Calculated properties

SiO2 on Si0.75Ge0.25(001) pseudomorphic to Si, Si dangling bond (backed by two Si and one Ge, a centre of the Pb family) near the interface, 0.9 Å into the Si0.75Ge0.25 from interface 1, total charge 0, reaction: Si-H → bare Si + H in a nearby bond
functional: HISS
remark: one path at one site in one model; the products have a lower arrangement; the same calculation in HSE06 missed its lab check
ΔE_rxn: 2.18 eV

near-interface oxygen vacancy in a-HfO2/a-InGaZn4O7, 0.2 Å into the amorphous HfO2 from interface 1, total charge 0, reaction: the O vacancy + H2 → 2 H on its cations
functional: HSE06
remark: one path at one site in one model; not checked against measurements
ΔE_rxn: -1.57 eV

trivalent Si center back-bonded to two Si atoms and one O atom near the interface of Si(001)/SiO2/HfO2, 0.5 Å into the Si from interface 4, the lower (001) face of Si against SiO2, total charge 0, reaction: Si-H + H2O → Si-OH + H2
functional: r²SCAN+rVV10
remark: one path at one site in one model; the products have a lower arrangement; not checked against measurements
ΔE_rxn: 1.03 eV

two-Si-backed N dangling-bond trap near Si3N4 on polar-face GaN, 1.8 Å into the amorphous Si3N4 from interface 2, the N face, (000-1), of GaN against Si3N4, total charge +1, reaction: among the atoms of N-H + H on an anion, a step that breaks N-H, N-Si and N-H and forms N-H, N-Si and N-H
functional: HISS
remark: one path at one site in one model; not checked against measurements
ΔE_rxn: -0.78 eV

oxygen vacancy near the interface between Al2O3 and As-terminated In0.5Ga0.5As(001), 1.0 Å into the amorphous Al2O3 from interface 1, the upper As-terminated (001) face of In0.5Ga0.5As against Al2O3, total charge +1, reaction: H in the O vacancy → the vacancy + H on a nearby anion
functional: HSE06
remark: one path at one site in one model; not checked against measurements
ΔE_rxn: 1.47 eV

a Si dangling bond (backed by two Si and one O) near the interface of SiO2 on Si(001), 1.2 Å into the Si from interface 1, total charge 0, reaction: Si• + NH3 → Si-NH2 + H
functional: RPBE
remark: one path at one site in one model; the released atom ends up bonded, not free; an end point may not be fully relaxed; the path dips below its end; not checked against measurements
ΔE_rxn: -0.24 eV

V_O near the a-Al2O3/bixbyite-In2O3(001) interface, 0.1 Å into the bixbyite In2O3 from interface 2, total charge 0, reaction: the O vacancy + H2 → 2 H on its cations
functional: r²SCAN+rVV10
remark: one path at one site in one model; may include a change elsewhere in the stack; not checked against measurements
ΔE_rxn: -0.74 eV

a regular O atom near the interface of amorphous HfO2 on amorphous InGaZnO4, 3.3 Å into the amorphous HfO2 from interface 2, total charge +1, reaction: O-H → H on another O, sought towards the channel's middle
functional: HSE06
remark: one path at one site in one model; the reactants have a lower arrangement; the products have a lower arrangement; not checked against measurements
ΔE_rxn: -0.10 eV

non-defect Zr-O bond near the interface of a-SiO2 covered by a-ZrO2, 2.1 Å into the amorphous ZrO2 from interface 1, total charge 0, reaction: Zr-O + H2O → Zr-OH + H-O
functional: HSE06
remark: one path at one site in one model; the bonds that change differ from those named; an end point may not be fully relaxed; may include a change elsewhere in the stack; the path dips below its end; not checked against measurements
ΔE_rxn: 1.41 eV

DB_N (back bonds to two Ga and one Al) near the interface of Al2O3 with (0001)-oriented Al0.25Ga0.75N, 1.1 Å into the Al0.25Ga0.75N from interface 2, the N face, (000-1), of Al0.25Ga0.75N against Al2O3, total charge +1, reaction: among the atoms of N-H + H on an anion, a step that breaks N-H and O-H and forms N-H and O-H
functional: r2SCAN
remark: one path at one site in one model; not checked against measurements
ΔE_rxn: 0.00 eV

an As dangling bond (backed by two Ga and one As) near the interface of Al2O3 on As-terminated GaAs(001), 1.2 Å into the GaAs from interface 1, the upper As-terminated (001) face of GaAs against Al2O3, total charge 0, reaction: As• + H2 → As-H + H
functional: HSE06
remark: one path at one site in one model; the dangling bond's spin starts on another atom; the released atom ends up bonded, not free; not checked against measurements
ΔE_rxn: 0.15 eV

2Al+1Ga-backed N dangling-bond trap near Si3N4 on polar-face Al0.25Ga0.75N, 0.8 Å into the Al0.25Ga0.75N from interface 2, the N face, (000-1), of Al0.25Ga0.75N against Si3N4, total charge 0, reaction: N-H + H′2 → N-H′ + HH′
functional: HSE06
remark: one path at one site in one model; an end point may not be fully relaxed; the path dips below its end; not checked against measurements
ΔE_rxn: 0.00 eV

a Si dangling bond (backed by two Ge and one O) near the interface of HfO2/SiO2 on Si0.75Ge0.25(001) strained to Si, 0.4 Å into the Si0.75Ge0.25 from interface 4, the lower (001) face of Si0.75Ge0.25 against SiO2, total charge 0, reaction: among the atoms of Si• + H2S, a step that breaks Hf-S and forms Si-S and Hf-H
functional: r2SCAN
remark: one path at one site in one model; not checked against measurements
ΔE_rxn: 0.43 eV

regular Si-O bond near the interface of SiO2 on the polar faces of GaN, 1.3 Å into the amorphous SiO2 from interface 1, the Ga face, (0001), of GaN against SiO2, total charge 0, reaction: Si-O + H2O → Si-OH + H-O
functional: HISS
remark: one path at one site in one model; an end point may not be fully relaxed; the path dips below its end; the products have a lower arrangement; not checked against measurements
ΔE_rxn: 0.25 eV

near-interface oxygen vacancy in a-Al2O3/a-In3GaZn2O8, 2.2 Å into the amorphous Al2O3 from interface 1, total charge +1, reaction: H in the O vacancy → the vacancy + H on a nearby anion
functional: r2SCAN
remark: one path at one site in one model; an end point may not be fully relaxed; the path dips below its start; the reactants have a lower arrangement; the products have a lower arrangement; not checked against measurements
ΔE_rxn: 0.27 eV

Si dangling bond back-bonded to three C atoms near the Al2O3/4H-SiC(0001) interface, 0.9 Å into the 4H-SiC from interface 1, the Si face, (0001), of 4H-SiC against Al2O3, total charge +1, reaction: among the atoms of Si-H + H in a bond of the channel, a step that breaks C-H, Si-H and Al-O and forms O-H
functional: HISS
remark: one path at one site in one model; an end point may not be fully relaxed; the path dips below its end; not checked against measurements
ΔE_rxn: -1.62 eV

regular Si-N bond near the interface of nitrided SiO2 on 4H-SiC(11-20), 0.8 Å into the 4H-SiC from interface 1, total charge 0, reaction: among the atoms of Si-N + HF, a step that breaks F-H and forms Si-F and N-H
functional: HISS
remark: one path at one site in one model; not checked against measurements
ΔE_rxn: 0.44 eV

non-defect Si–Si bond near the interface of Si(001) covered by Si4O5N2, 0.1 Å into the amorphous Si4O5N2 from interface 2, total charge 0, reaction: Si-Si + H2 → Si-H + H-Si
functional: r2SCAN
remark: one path at one site in one model; not checked against measurements
ΔE_rxn: 1.11 eV

non-defect In-O bond near the interface of a-InGaZnO4 covered by a-Al2O3, 2.0 Å into the amorphous InGaZnO4 from interface 1, total charge 0, reaction: among the atoms of In-O + HF, a step that breaks In-O, In-O, In-O, In-O, Zn-O, O-Al and O-H and forms In-O, In-O, In-F, In-O, O-Al, O-Al and O-H
functional: HSE06
remark: one path at one site in one model; may include a change elsewhere in the stack; not checked against measurements
ΔE_rxn: -0.59 eV

near-interface oxygen vacancy in a-HfO2/a-InGa3Zn2O8, 1.0 Å into the amorphous HfO2 from interface 1, total charge 0, reaction: the O vacancy + H2 → 2 H on its cations
functional: HSE06
remark: one path at one site in one model; the H2 is bound to the site; an end point may not be fully relaxed; the path dips below its end; the reactants have a lower arrangement; not checked against measurements
ΔE_rxn: -1.49 eV

threefold-coordinated N with a dangling bond (bonded to three Ga) near the Al2O3/GaN(0001) interface, 1.1 Å into the GaN from interface 2, the N face, (000-1), of GaN against Al2O3, total charge 0, reaction: N-H → bare N + H on a nearby anion
functional: RPBE
remark: one path at one site in one model; the end is hardly a minimum; not checked against measurements
ΔE_rxn: 2.01 eV

unsaturated bond on a Ge atom bonded to three other Ge atoms, close to the interface of GeO2 on Ge(001), 1.5 Å into the Ge from interface 2, total charge 0, reaction: Ge-H → bare Ge + H in a nearby bond
functional: HISS
remark: one path at one site in one model; may include a change elsewhere in the stack; the products have a lower arrangement; not checked against measurements
ΔE_rxn: 1.47 eV

near-interface oxygen vacancy in a-HfO2/a-SiO2, 1.5 Å into the amorphous SiO2 from interface 1, total charge +2, reaction: H in the O vacancy + H on a nearby anion → the vacancy + H2
functional: HISS
remark: one path at one site in one model; the reactants have a lower arrangement; not checked against measurements
ΔE_rxn: -0.16 eV

O dangling bond backed by a single Hf near the interface of amorphous HfO2 deposited on monolayer WSe2, 1.2 Å into the amorphous HfO2 from interface 1, total charge 0, reaction: O-H + H′2 → O-H′ + HH′
functional: HSE06+D3(BJ)
remark: one path at one site in one model; not checked against measurements
ΔE_rxn: 0.00 eV